crystal  space group  system  measured  method  calculated band-gap energy [eV]
orthorhombic Pb₂MgSeTe₂  Immm, no. 71  -  -  HSE06  1.09
AuGaS2  P42/m  -  -  M05-2X  6.75
NiBiF5  C2/c  spins up-up-down-down  -  BEEF-vdW  1.64
tetragonal intermetallic FeCuAl  P4/nmm, no. 129  ↑↑↓↓  -  HSE06  0.00
orthorhombic intermetallic NbMoCu₃Al₃  Pmm2, no. 25  uniaxial strain ε = -1.2% along [001]  -  HSE06  0.00
Ti3MnPd4  P4/mmm  -1.6% biaxial strain in the (001) plane  -  PBEsol+DMFT  0.00
C12H8AgN5O3  C2  -  -  HSE06+D3(BJ)  3.16
ZnSe  P42/mnm  +0.75% biaxial strain in the (100) plane  unstrained ZnSe (F-43m): band gap = 2.71 eV (298 K)  DD-RSH-CAM  2.86
RuCoSi4  R-3m  at 5 GPa  -  AM05  0.00
tetragonal intermetallic Fe₅Ga₂Al  I4/mmm, no. 139  magnetic ordering: ferromagnetic  -  PBEsol  0.00
cubic magnesium monoxide (MgO)  Pm-3m, no. 221  at 12 gigapascals  MgO (Fm-3m) at ambient pressure: band gap = 7.8 eV (direct)  HSE06  4.96
tetragonal calcium bismuth oxide (Ca₇Bi₃O₂)  I4/mmm, no. 139  +2.4% (001) biaxial strain, out-of-plane dimension fixed  -  PBEsol  0.00